Computed values

LiAlHO (space group Cm, No. 8)
functional: r2SCAN+rVV10
atomic volume: 9.1 Å³/atom